DFT results

formula	symmetry	functional	result
Ba2Ag4Bi3Sb	P-4m2	r2SCAN+rVV10	Ba 5p PDOS per atom integrated over occupied states 6.0; EF-referenced center of mass of the occupied Ba 5p partial DOS -13.93 eV; Ag 4d PDOS per atom integrated over occupied states 9.8; EF-referenced center of mass of the occupied Ag 4d partial DOS -4.85 eV; Bi 6s PDOS per atom integrated over occupied states 1.8; EF-referenced center of mass of the occupied Bi 6s partial DOS -10.99 eV
TaMoAu	P2_1/m	r2SCAN	Ta 5d PDOS per atom integrated over occupied states 3.9; EF-referenced center of mass of the occupied Ta 5d partial DOS -2.79 eV; Mo 4d PDOS per atom integrated over occupied states 5.2; EF-referenced center of mass of the occupied Mo 4d partial DOS -2.63 eV; Au 5d PDOS per atom integrated over occupied states 9.5; EF-referenced center of mass of the occupied Au 5d partial DOS -5.62 eV
La3Rh4Al2	C2/m	r2SCAN	La 5d PDOS per atom integrated over occupied states 2.1; EF-referenced center of mass of the occupied La 5d partial DOS -2.35 eV; La 4f PDOS per atom integrated over occupied states 0.2; EF-referenced center of mass of the occupied La 4f partial DOS -1.89 eV; Rh 4d PDOS per atom integrated over occupied states 8.4; EF-referenced center of mass of the occupied Rh 4d partial DOS -2.47 eV
K2H7P3O9	P-1	r2SCAN	K 3p PDOS per atom integrated over occupied states 6.0; occupied K 3p band center relative to the valence band maximum -10.27 eV; H 1s PDOS per atom integrated over occupied states 0.7; occupied H 1s band center relative to the valence band maximum -4.50 eV; P 3p PDOS per atom integrated over occupied states 1.5; occupied P 3p band center relative to the valence band maximum -4.76 eV
La3Pt8Sn3	C2/m	r2SCAN	Sn 5s PDOS per atom integrated over occupied states 1.4; EF-referenced center of mass of the occupied Sn 5s partial DOS -8.20 eV; Sn 5p PDOS per atom integrated over occupied states 2.7; EF-referenced center of mass of the occupied Sn 5p partial DOS -3.82 eV
MgPd6Sb2	P-62m	r2SCAN	Pd 4d PDOS per atom integrated over occupied states 9.5; EF-referenced center of mass of the occupied Pd 4d partial DOS -2.91 eV; Sb 5s PDOS per atom integrated over occupied states 1.6; EF-referenced center of mass of the occupied Sb 5s partial DOS -10.14 eV; Sb 5p PDOS per atom integrated over occupied states 3.2; EF-referenced center of mass of the occupied Sb 5p partial DOS -4.46 eV
Ba6PN2F3	C2/m	r2SCAN+rVV10	F 2p PDOS per atom integrated over occupied states 5.7; occupied F 2p band center relative to the valence band maximum -5.47 eV
CsCu2AtCl2	P2_1/m	r2SCAN+rVV10	Cs 5p PDOS per atom integrated over occupied states 6.0; occupied Cs 5p band center relative to the valence band maximum -8.08 eV; Cu 3d PDOS per atom integrated over occupied states 9.8; occupied Cu 3d band center relative to the valence band maximum -1.17 eV; At 6p PDOS per atom integrated over occupied states 5.3; occupied At 6p band center relative to the valence band maximum -2.89 eV
C26H24N2O6	P-1	r2SCAN+rVV10	C 2p PDOS per atom integrated over occupied states 2.7; occupied C 2p band center relative to the valence band maximum -5.59 eV; H 1s PDOS per atom integrated over occupied states 0.6; occupied H 1s band center relative to the valence band maximum -6.52 eV; O 2p PDOS per atom integrated over occupied states 4.5; occupied O 2p band center relative to the valence band maximum -4.53 eV
Ca2IrPt3Sn4	P-4m2	r2SCAN	Sn 5p PDOS per atom integrated over occupied states 2.9; EF-referenced center of mass of the occupied Sn 5p partial DOS -3.67 eV
Sr2NiRh3As4	P-4m2	r2SCAN	As 4p PDOS per atom integrated over occupied states 3.7; EF-referenced center of mass of the occupied As 4p partial DOS -3.96 eV
Pd4PtSn10	R-3m	r2SCAN	Pd 4d PDOS per atom integrated over occupied states 9.3; EF-referenced center of mass of the occupied Pd 4d partial DOS -3.82 eV; Pt 5d PDOS per atom integrated over occupied states 9.0; EF-referenced center of mass of the occupied Pt 5d partial DOS -4.02 eV; Sn 5s PDOS per atom integrated over occupied states 1.5; EF-referenced center of mass of the occupied Sn 5s partial DOS -7.43 eV
Li2PuO4	Pnma	r2SCAN+U	Pu 6d PDOS per atom integrated over occupied states 1.6; occupied Pu 6d band center relative to the valence band maximum -3.87 eV; Pu 5f PDOS per atom integrated over occupied states 4.7; occupied Pu 5f band center relative to the valence band maximum -2.07 eV; O 2p PDOS per atom integrated over occupied states 4.6; occupied O 2p band center relative to the valence band maximum -2.77 eV
LaMgNiSn2	P4/nmm	r2SCAN	La 5d PDOS per atom integrated over occupied states 2.3; EF-referenced center of mass of the occupied La 5d partial DOS -2.34 eV; La 4f PDOS per atom integrated over occupied states 0.2; EF-referenced center of mass of the occupied La 4f partial DOS -1.46 eV; Ni 3d PDOS per atom integrated over occupied states 8.9; EF-referenced center of mass of the occupied Ni 3d partial DOS -1.88 eV
Li2SrZrCl8	P-1	r2SCAN+rVV10	Zr 4d PDOS per atom integrated over occupied states 2.4; Cl 3p PDOS per atom integrated over occupied states 5.6; occupied Cl 3p band center relative to the valence band maximum -1.46 eV
CaPd(PO4)2	P-3	r2SCAN	Pd 4d PDOS per atom integrated over occupied states 7.9; occupied Pd 4d band center relative to the valence band maximum -3.65 eV; P 3p PDOS per atom integrated over occupied states 1.1; occupied P 3p band center relative to the valence band maximum -5.09 eV; O 2p PDOS per atom integrated over occupied states 5.0; occupied O 2p band center relative to the valence band maximum -2.97 eV
Hf2RhPt	Cmcm	r2SCAN	Hf 5d PDOS per atom integrated over occupied states 2.9; EF-referenced center of mass of the occupied Hf 5d partial DOS -3.26 eV; Rh 4d PDOS per atom integrated over occupied states 8.3; EF-referenced center of mass of the occupied Rh 4d partial DOS -3.21 eV; Pt 5d PDOS per atom integrated over occupied states 8.8; EF-referenced center of mass of the occupied Pt 5d partial DOS -4.65 eV
Ta2Mn5AlB2	P4/mbm	r2SCAN	B 2p PDOS per atom integrated over occupied states 2.7; EF-referenced center of mass of the occupied B 2p partial DOS -4.16 eV
Ca2Pd7GaP3	I-4m2	r2SCAN	P 3p PDOS per atom integrated over occupied states 4.0; EF-referenced center of mass of the occupied P 3p partial DOS -4.03 eV
MnAu6In	P4/mmm	r2SCAN	Mn 3d PDOS per atom integrated over occupied states 5.4; EF-referenced center of mass of the occupied Mn 3d partial DOS -3.78 eV; Au 5d PDOS per atom integrated over occupied states 9.7; EF-referenced center of mass of the occupied Au 5d partial DOS -4.75 eV; In 5s PDOS per atom integrated over occupied states 1.4; EF-referenced center of mass of the occupied In 5s partial DOS -6.17 eV
TaW2Mo5	I4/mmm	r2SCAN	Ta 5d PDOS per atom integrated over occupied states 3.9; EF-referenced center of mass of the occupied Ta 5d partial DOS -2.69 eV; W 5d PDOS per atom integrated over occupied states 4.8; EF-referenced center of mass of the occupied W 5d partial DOS -2.90 eV; Mo 4d PDOS per atom integrated over occupied states 5.2; EF-referenced center of mass of the occupied Mo 4d partial DOS -2.79 eV
ScInCl4	Pbcn	r2SCAN+rVV10	Sc 3d PDOS per atom integrated over occupied states 1.5; In 5s PDOS per atom integrated over occupied states 1.9; occupied In 5s band center relative to the valence band maximum -1.83 eV; In 5p PDOS per atom integrated over occupied states 0.7; Cl 3p PDOS per atom integrated over occupied states 5.4; occupied Cl 3p band center relative to the valence band maximum -2.99 eV
Y3Mg2Ir3Zn	Amm2	r2SCAN	Y 4d PDOS per atom integrated over occupied states 2.2; EF-referenced center of mass of the occupied Y 4d partial DOS -2.70 eV; Ir 5d PDOS per atom integrated over occupied states 8.4; EF-referenced center of mass of the occupied Ir 5d partial DOS -2.44 eV; Zn 3d PDOS per atom integrated over occupied states 10; EF-referenced center of mass of the occupied Zn 3d partial DOS -7.22 eV
VRhPt2	Amm2	r2SCAN	V 3d PDOS per atom integrated over occupied states 3.8; EF-referenced center of mass of the occupied V 3d partial DOS -2.48 eV; Rh 4d PDOS per atom integrated over occupied states 8.2; EF-referenced center of mass of the occupied Rh 4d partial DOS -3.04 eV; Pt 5d PDOS per atom integrated over occupied states 8.9; EF-referenced center of mass of the occupied Pt 5d partial DOS -4.16 eV